Computed values

ωB97X-D3(BJ) predicts that the product complex of the gas-phase reaction Ti(N(CH3)2)4 + Si(OH)(NH2)3 → Ti(OSi(NH2)3)(N(CH3)2)3 + HN(CH3)2 (singlet; second reactant: a molecular model of a silanol on nitride; surface modeled: silicon nitride) has a length of the Ti–N bond that is cleaved in the reaction of 2.42 angstrom, a MBO of the Ti–N bond that breaks in the reaction of 0.29, a length of the H–O bond that is cleaved in the reaction of 2.68 angstrom, a MBO of the H–O bond that breaks in the reaction of 0.00, a r(Ti–O) for the bond made in the reaction of 1.85 angstrom and a Mayer bond index of the Ti-O bond that the reaction creates of 0.86.
ωB97X-D3(BJ) predicts that the gas-phase ligand exchange via proton transfer TiI4 + (CH3)3CNH2 → Ti((CH3)3CNH)I3 + HI has a Ti-N bond length in the first product (bond formed by the reaction) of 1.81 angstrom, a Mayer bond order of the new Ti-N bond in the first product of 1.34, a partial atomic charge (Hirshfeld) on Ti in product 1 of 0.28 e, a r(H–I) for the bond formed in the second product of 1.61 angstrom and a MBO(H–I) for the new bond in the second product of 0.99.